Computed values

Pnma Ca2SiO4(100) on I-42d CuGaTe2(110)
functional: r2SCAN+rVV10 with HSE06 band edges
valence offset (film less substrate): -2.41 eV
conduction offset (film less substrate): 2.32 eV

trigonal Ge<sub>3</sub>N<sub>4</sub>(10-10)/cubic InP(110) heterojunction
functional: r2SCAN+rVV10 with HSE06 band edges
valence offset (film less substrate): -1.52 eV
conduction offset (film less substrate): 0.92 eV

monoclinic Y<sub>2</sub>Si<sub>2</sub>O<sub>7</sub>(110)/rhombohedral NaLuS<sub>2</sub>(0001) heterojunction
functional: r2SCAN+rVV10 with HSE06 band edges
valence offset (film less substrate): -2.02 eV
conduction offset (film less substrate): 1.35 eV

I-42d ZnSnP2(100) on F-43m CdS(100), fit 2
functional: r2SCAN+rVV10
remark: not checked against measurements
valence offset (film less substrate): 0.62 eV
conduction offset (film less substrate): 0.40 eV

trigonal Mg<sub>4</sub>Ta<sub>2</sub>O<sub>9</sub>(0001)/hexagonal CdSe(0001)A heterojunction
functional: r2SCAN+rVV10 with HSE06 band edges
valence offset (film less substrate): -1.66 eV
conduction offset (film less substrate): 2.77 eV

hexagonal MoTe<sub>2</sub>(0001)/rhombohedral MgPdF<sub>6</sub>(0001) heterojunction
functional: r2SCAN+rVV10 with HSE06 band edges
valence offset (film less substrate): 3.19 eV
conduction offset (film less substrate): 0.16 eV

tetragonal InGaP<sub>2</sub>(100) [zincblende (110)]/cubic PbSe(100) heterojunction
functional: r2SCAN+rVV10 with HSE06 band edges
valence offset (film less substrate): -0.35 eV

tetragonal CdGeAs<sub>2</sub>(101)/tetragonal MgSiAs<sub>2</sub>(101) heterojunction, lattice match 2
functional: HSE06
remark: not checked against measurements
valence offset (film less substrate): 0.58 eV
conduction offset (film less substrate): -0.72 eV

orthorhombic Ba<sub>2</sub>In<sub>2</sub>O<sub>5</sub>(100)/trigonal Ba<sub>3</sub>MgNb<sub>2</sub>O<sub>9</sub>(10-12) heterojunction
functional: r2SCAN+rVV10 with HSE06 band edges
valence offset (film less substrate): 2.05 eV
conduction offset (film less substrate): -0.03 eV

orthorhombic GdScO<sub>3</sub>(001)/orthorhombic SrZrO<sub>3</sub>(001) heterojunction
functional: r2SCAN+rVV10 with HSE06 band edges
remark: 4f levels left out
valence offset (film less substrate): 0.50 eV
conduction offset (film less substrate): 1.48 eV

tetragonal AlGaAs<sub>2</sub>(100) [zincblende (110)]/trigonal Mg<sub>3</sub>Sb<sub>2</sub>(0001) heterojunction
functional: r2SCAN+rVV10 with HSE06 band edges
valence offset (film less substrate): -0.31 eV
conduction offset (film less substrate): 0.92 eV

F-43m GaP(110) on P-4m2 AlInP2(100) [zincblende (110)], fit 3
functional: r2SCAN+rVV10
remark: this method missed its lab check
valence offset (film less substrate): 0.14 eV
conduction offset (film less substrate): 0.11 eV

I-42d MgSiAs2(001) on C2/m Ga2O3(100)
functional: r2SCAN+rVV10 with HSE06 band edges
valence offset (film less substrate): 2.74 eV
conduction offset (film less substrate): 0.32 eV

Pmc21 ScAlN2(010) [wurtzite (10-10)] on C2/m ZnV2O6(001)
functional: r2SCAN+rVV10 with HSE06 band edges
valence offset (film less substrate): 1.08 eV
conduction offset (film less substrate): 1.70 eV

Pna21 ZnGeN2(010) on Pcca BiGaO3(001)
functional: r2SCAN+rVV10 with HSE06 band edges
valence offset (film less substrate): -0.31 eV
conduction offset (film less substrate): 0.01 eV

cubic HfO<sub>2</sub>(111)/cubic Be<sub>2</sub>C(111) heterojunction
functional: r2SCAN+rVV10 with HSE06 band edges
valence offset (film less substrate): -4.02 eV
conduction offset (film less substrate): -0.50 eV

orthorhombic InS(010)/hexagonal WSe<sub>2</sub>(0001) heterojunction
functional: r2SCAN+rVV10 with HSE06 band edges
valence offset (film less substrate): -1.44 eV
conduction offset (film less substrate): -0.97 eV

cubic InP(100)/tetragonal MgGeAs<sub>2</sub>(001) heterojunction
functional: r2SCAN+rVV10 with HSE06 band edges
remark: not checked against measurements
valence offset (film less substrate): -0.23 eV
conduction offset (film less substrate): -0.36 eV

cubic MgSe<sub>2</sub>(100)/trigonal Er<sub>2</sub>O<sub>2</sub>Se(0001) heterojunction
functional: r2SCAN+rVV10 with HSE06 band edges
remark: 4f levels left out
valence offset (film less substrate): -0.98 eV
conduction offset (film less substrate): -1.28 eV

HfO<sub>2</sub>(010) (Pbca)/tetragonal ZrO<sub>2</sub>(001) heterojunction
functional: r2SCAN+rVV10 with HSE06 band edges
valence offset (film less substrate): 0.23 eV
conduction offset (film less substrate): 0.54 eV

monoclinic MnPS<sub>3</sub>(001)/cubic ZnTe(110) heterojunction
functional: r2SCAN+rVV10 with HSE06 band edges
valence offset (film less substrate): -1.44 eV
conduction offset (film less substrate): -0.49 eV

Pm-3m SrTiO3(100) on C2/m As2Te3(100)
functional: r2SCAN+rVV10 with HSE06 band edges
valence offset (film less substrate): -1.73 eV
conduction offset (film less substrate): 0.94 eV

tetragonal AgAlSe<sub>2</sub>(101)/orthorhombic BaTiO<sub>3</sub>(010) heterojunction
functional: r2SCAN+rVV10 with HSE06 band edges
valence offset (film less substrate): 2.65 eV
conduction offset (film less substrate): 1.45 eV

cubic K<sub>2</sub>PdCl<sub>6</sub>(110)/cubic Ag<sub>2</sub>MoO<sub>4</sub>(110) heterojunction
functional: r2SCAN+rVV10 with HSE06 band edges
valence offset (film less substrate): -0.88 eV
conduction offset (film less substrate): -2.24 eV

rhombohedral Ga<sub>3</sub>PO<sub>7</sub>(11-20)/hexagonal BeO(11-20) heterojunction
functional: r2SCAN+rVV10 with HSE06 band edges
valence offset (film less substrate): -0.16 eV
conduction offset (film less substrate): -4.29 eV

cubic Sc<sub>2</sub>O<sub>3</sub>(110)/cubic BaO(100) heterojunction
functional: r2SCAN+rVV10 with HSE06 band edges
valence offset (film less substrate): -0.88 eV
conduction offset (film less substrate): 1.58 eV

hexagonal MoTe<sub>2</sub>(0001)/trigonal La<sub>2</sub>O<sub>3</sub>(0001) heterojunction
functional: r2SCAN+rVV10 with HSE06 band edges
valence offset (film less substrate): 1.41 eV
conduction offset (film less substrate): -2.65 eV

monoclinic Zn<sub>3</sub>Mo<sub>2</sub>O<sub>9</sub>(001)/hexagonal Li<sub>3</sub>N(10-10) heterojunction
functional: r2SCAN+rVV10 with HSE06 band edges
valence offset (film less substrate): -2.88 eV
conduction offset (film less substrate): -0.48 eV

rhombohedral Bi<sub>2</sub>Se<sub>3</sub>(0001)/cubic BaSnO<sub>3</sub>(100) heterojunction
functional: r2SCAN+rVV10 with HSE06 band edges
valence offset (film less substrate): 0.78 eV

tetragonal CoF<sub>2</sub>(100)/cubic GaAs(110) heterojunction
functional: r2SCAN+rVV10 with HSE06 band edges
valence offset (film less substrate): -2.74 eV
conduction offset (film less substrate): 0.92 eV

cubic CdSe(100)/orthorhombic RuAs<sub>2</sub>(101) heterojunction
functional: r2SCAN+rVV10 with HSE06 band edges
valence offset (film less substrate): -0.69 eV
conduction offset (film less substrate): -0.29 eV

cubic SrTe(100)/hexagonal MoS<sub>2</sub>(0001) heterojunction
functional: r2SCAN+rVV10 with HSE06 band edges
valence offset (film less substrate): 0.96 eV
conduction offset (film less substrate): 1.71 eV